formula & case & method & remark & result \\
\hline
clean silicon (111) surface with a 2×2 array of adatoms & reaction Si2H6(g) → Si2H5* + H* (dissociative adsorption; Si2H5 goes to the Si rest atom and H to the Si adatom) at an adatom and the nearest rest atom (bare Si and bare Si), 1.54 nm² surface cell & HSE06-D3(BJ)//r²SCAN+rVV10 & not checked against measurements & pre-reaction adsorption energy, negative when bound -0.57 eV; reaction energy with the separated reactants as the zero of energy, to the product -2.39 eV \\
pseudomorphic Si$_{0.5}$Ge$_{0.5}$(001)-2×1 on the Si lattice (−2.0% strain), with co-adsorbed H on sites surrounding the reaction site & reaction Si2H6(g) → SiH3* + SiH3* (dissociative adsorption) at the two atoms of one dimer (bare Ge and bare Ge), 2.36 nm² surface cell & HSE06-D3(BJ)//r²SCAN+rVV10 with a ωB97M-V cluster correction & not checked against measurements; one random arrangement of the alloy & pre-reaction adsorption energy, negative when bound -0.58 eV; reaction energy with the separated reactants as the zero of energy, to the product -2.32 eV \\
hydroxylated rutile SnO$_{2}$(110) with 4.7 terminal OH and 4.7 bridging OH per nm² & reaction O-H* + GaEt3 → O-GaEt2* + C2H6 (first ligand exchange), 1.29 nm² surface cell & rev-vdW-DF2//r²SCAN+rVV10 & not checked against measurements; sensitive to the slab's thickness & pre-reaction adsorption energy, negative when bound -0.84 eV \\
Ge(100)-(2×1), with one Cl on each dimer atom & etch step (*Ge)GeCl3 + Cl(g) → *Ge• + GeCl4(g) (Cl• breaking the last Ge-Ge back bond; once the site has reacted with 2 Cl2), 1.28 nm² cell & HSE06-D3(BJ)//r²SCAN+rVV10 with a ωB97M-V cluster correction & not checked against measurements; includes the strain of a crowded layer; without the halogen atom's spin-orbit coupling & binding energy of the reactant on the surface before reaction (negative if bound) -0.24 eV \\
bare Nb(110) & reaction SiMe3(NMe2) → SiMe3* + NMe2* (dissociative adsorption), 1.23 nm² cell & r²SCAN+rVV10 & not checked against measurements & pre-reaction adsorption energy, negative when bound -1.15 eV; reaction energy with the separated reactants as the zero of energy, to the product -2.08 eV \\
clean monoclinic HfO$_{2}$(-111) surface & etch step Cl2(g) → Cl (on 1 Hf and 1 O) + Cl (on 1 Hf) (Cl2 breaking its Cl-Cl bond), 1.31 nm² surface cell & r²SCAN+rVV10 & not checked against measurements & binding energy of the reactant on the surface before reaction (negative if bound) -0.76 eV; reaction energy with the separated reactants as the zero of energy -1.04 eV \\
amorphous SiO$_{2}$ slab with an areal density of 4.1 OH per nm² & etch step (*O)2SiF2 + H2O(g) → (*O)SiF2(OH) + *OH (H2O breaking the Si-O back bond), initial bond lengths at one Si site: Si–F 1.58 and 1.58 Å, Si–O 1.59 and 1.61 Å, cell area 1.45 nm² & HSE06-D3(BJ)//r²SCAN+rVV10 & not checked against measurements; one patch of a glass that a learned potential made; one site of one small amorphous model; the reference surface relaxed to a lower form; the surface is metastable, as it has a lower form & binding energy of the reactant on the surface before reaction (negative if bound) -0.36 eV; reaction energy with the separated reactants as the zero of energy -0.22 eV; reaction energy ΔE = E(product) − E(separated reactants), most favorable site found -0.42 eV \\
fluorinated (-111) surface of monoclinic ZrO$_{2}$ with 18.0 F atoms per nm² & ligand transfer F* + AlCl(CH3)2 → CH3* + AlFCl(CH3), which hands CH3 to a top Zr atom (originally bonded to 5 F and 3 O), 1.33 nm² surface cell & rev-vdW-DF2//r²SCAN+rVV10 & not checked against measurements; the starting site has a lower form; the surface is metastable, as it has a lower form & binding energy of the reactant on the surface before reaction (negative if bound) -1.19 eV; E$_{rxn}$, isolated reactants to isolated products 0.36 eV; reaction energy from the separated reactants to the adsorbed products, before desorption -0.84 eV; desorption energy of the product molecule 1.20 eV \\
clean (10-10) facet of wurtzite-structure ZnO & ligand transfer O* + SF4 → O-SF3* + F*, which hands F to a top Zn atom (originally bonded to 3 O), 1.34 nm² surface cell & ωB97M-V//r²SCAN+rVV10 & not checked against measurements & binding energy of the reactant on the surface before reaction (negative if bound) -1.30 eV; reaction energy with the separated reactants as the zero of energy -1.47 eV \\
amorphous InGaZnO$_{4}$ with 6.9×10¹⁴ OH/cm² & reaction O-SiHCl2* + H2O → O-SiHCl(OH)* + HCl (co-reactant's ligand exchange; following O-H* + SiHCl3 → O-SiHCl2* + HCl; the grafted Si is bonded to one O of the surface), 1.16 nm² surface cell & rev-vdW-DF2//r²SCAN+rVV10 & not checked against measurements; one patch of a glass that a learned potential made & pre-reaction adsorption energy, negative when bound -0.74 eV; energy of reaction between isolated reactants and isolated products -0.15 eV; energy of reaction from isolated reactants to isolated products, at the best site identified -0.36 eV; reaction energy from separated reactants to adsorbed products, before desorption -0.22 eV; desorption energy E$_{des}$ (gaseous product) 0.07 eV \\
clean Si(001)-(2×1) surface with a nearby Ga atom in the nearest equivalent top site without a bond to the reaction site & reaction SiH3CH3(g) → SiH2CH3* + H* (dissociative adsorption) at the two atoms of one dimer (bare Si and bare Si), 2.36 nm² surface cell & rev-vdW-DF2//r²SCAN+rVV10 & not checked against measurements & pre-reaction adsorption energy, negative when bound -0.45 eV; reaction energy with the separated reactants as the zero of energy, to the product -2.16 eV \\
hydroxylated anatase TiO2(001), with 4.7 terminal OH per nm² & reaction O-TiCl3* + H2O → O-TiCl2(OH)* + HCl (co-reactant's ligand exchange; following O-H* + TiCl4 → O-TiCl3* + HCl; the grafted Ti is bonded to one O and one OH of the surface), 1.28 nm² cell & rev-vdW-DF2//r²SCAN+rVV10 & not checked against measurements & pre-reaction adsorption energy, negative when bound -0.84 eV \\
hydroxylated hexagonal-phase La$_{2}$O$_{3}$ (0001) (OH coverage = 10.0 nm⁻²) & reaction O-H* + Hf(NMe2)4 → O-Hf(NMe2)3* + HNMe2 (first ligand exchange), 1.20 nm² surface cell & ωB97M-V//r²SCAN+rVV10 & not checked against measurements & pre-reaction adsorption energy, negative when bound -2.15 eV; energy of reaction between isolated reactants and isolated products -1.41 eV; energy of reaction from isolated reactants to isolated products, at the best site identified -2.54 eV; reaction energy from separated reactants to adsorbed products, before desorption -2.08 eV; desorption energy E$_{des}$ (gaseous product) 0.67 eV \\
4H-SiC(0001) surface with each topmost Si atom terminated by one H atom & etch step (*C)3SiH + H2O(g) → (*C)2SiH(OH) + *CH (H2O breaking the Si-C back bond), 0.98 nm² surface cell & RPBE//r²SCAN+rVV10 & not checked against measurements; on the hexagonally stacked one of this polytype's two terraces & initial-state adsorption energy E$_{ad}$ (negative for binding) 0.05 eV; product energy minus the sum of the isolated reactant energies 1.55 eV \\
β-Si3N4(0001) with 6.0 NH2 and 6.0 NH per nm² & etch step (*N)2(*NH)SiF + COF2(g) → (*N)2SiF2 + *NH(COF) (COF2 breaking the Si-N back bond (to *NH)), 1.50 nm² cell & r²SCAN+rVV10 & not checked against measurements & binding energy of the reactant on the surface before reaction (negative if bound) -0.37 eV; reaction energy with the separated reactants as the zero of energy 1.54 eV \\
bare α-Al2O3(0001) & etch step CH3Cl(g) → CH3 (on 1 O) + Cl (on 1 Al) (CH3Cl breaking its C-Cl bond), 1.37 nm² cell & HSE06-D3(BJ)//r²SCAN+rVV10 & not checked against measurements & binding energy of the reactant on the surface before reaction (negative if bound) -1.00 eV; reaction energy with the separated reactants as the zero of energy -1.93 eV \\
bare Si(001)-2×1 surface with one Sb atom buried just below the reaction site & reaction Si2H6(g) → Si2H5* + H* (dissociative adsorption) at the two atoms of one dimer (bare Si and bare Si), 2.36 nm² surface cell & r²SCAN+rVV10 & not checked against measurements; its electronic state is in doubt & pre-reaction adsorption energy, negative when bound -0.59 eV \\
Si(001)-(2×1) with spectator H adatoms and a single P atom buried directly below the reaction site & reaction Si2H6(g) → SiH3* + SiH3* (dissociative adsorption) at the two atoms of one dimer (bare Si and bare Si), 2.36 nm² surface cell & HSE06-D3(BJ)//r²SCAN+rVV10 & not checked against measurements & pre-reaction adsorption energy, negative when bound -0.64 eV \\
bare NiO(100) & etch step CHF3(g) → CHF2 (near the surface, with no covalent bond to it) + F (on 1 Ni) (CHF3 breaking its C-F bond), 1.38 nm² cell & r²SCAN+rVV10 & not checked against measurements; no Hubbard U & binding energy of the reactant on the surface before reaction (negative if bound) -0.44 eV \\
HfF$_{4}$(100) & ligand transfer F* + HCl → Cl* + HF, which hands Cl to a top Hf atom (originally bonded to 6 F), 1.52 nm² surface cell & ωB97M-V//r²SCAN+rVV10 & not checked against measurements & binding energy of the reactant on the surface before reaction (negative if bound) -0.66 eV; E$_{rxn}$, isolated reactants to isolated products 0.22 eV; reaction energy from the separated reactants to the adsorbed products, before desorption -0.27 eV; desorption energy of the product molecule 0.49 eV \\
uncovered Pd(111) surface & etch step HF(g) → F (on 3 Pd) + H (on 3 Pd) (HF breaking its H-F bond), 1.05 nm² surface cell & r²SCAN+rVV10 & not checked against measurements; r2SCAN+rVV10's magnetism here may be an artefact & binding energy of the reactant on the surface before reaction (negative if bound) -0.28 eV; reaction energy with the separated reactants as the zero of energy -0.34 eV \\
bare Ir(111) facet & reaction BH3 → BH2* + H* (dissociative adsorption), 1.02 nm² surface cell & RPBE//r²SCAN+rVV10 & not checked against measurements & pre-reaction adsorption energy, negative when bound -1.92 eV \\